Computed values

At the PBE+D3(BJ) level, a neutral hydrogen interstitial defect in trigonal Se [P3121] (supercell size: 27 atoms) (remark: doubtful: it relaxed to a cell whose proportions differ from the given one's by over 8%) shows a theoretical HOMO-LUMO gap of 0.000 eV.
At the LDA level, substitutional phosphorus on the silicon site (site 4 of 7) in monoclinic ordered Ge0.125Si0.875 [Pm] (with 14.3% phosphorus) shows a theoretical HOMO-LUMO gap of 0.000 eV.
According to rev-vdW-DF2, I substituting for S in Sn2PtSSe5 [P3m1] (1 in 4) has a theoretical HOMO-LUMO gap of 0.000 eV.
According to LDA, monoclinic Ge3 Si2 Sn1 [Cm] (+2.4% biaxial strain in the (001) plane) has a theoretical HOMO-LUMO gap of 0.094 eV.
At the PBEsol level, a neutral selenium monovacancy (site 3 of 4) in rhombohedral aluminum selenide (Al2Se3) [R3] (supercell size: 40 atoms) shows a theoretical HOMO-LUMO gap of 0.750 eV.
According to HSE06, monoclinic ordered Hg0.4Zn0.6S0.4Te0.6 [Cm] has a theoretical HOMO-LUMO gap of 0.118 eV.
According to optB86b-vdW, a neutral Te-on-W antisite in WMoS2Te2 [P-6m2] (24-atom cell) has a theoretical HOMO-LUMO gap of 0.000 eV.
At the r²SCAN+rVV10 level, substitutional silicon on the nitrogen site (next to 3 Al and 1 Ga) in trigonal Al1 Ga5 N3 P3 [P3m1] (substitution level 1/9) shows a theoretical HOMO-LUMO gap of 0.000 eV.
According to optB86b-vdW, ZrTiS4 [P-3m1] has a theoretical HOMO-LUMO gap of 0.055 eV.
At the PBEsol level, substitutional gallium on the tin site (next to 6 S) in rhombohedral ordered SnS1.75Se0.25 [R3m] (substitution level 1/8) shows a theoretical HOMO-LUMO gap of 0.000 eV.
At the HSE06 level, a neutral nitrogen monovacancy (site 2 of 4) in trigonal ordered In0.25Al0.75N [P3m1] (supercell size: 32 atoms) shows a theoretical HOMO-LUMO gap of 0.000 eV.
At the PBE+D3(BJ) level, As substituting for Se (site 3 of 3) in In2Ga2Se3Te [P3m1] (1 in 12) shows a theoretical HOMO-LUMO gap of 0.000 eV.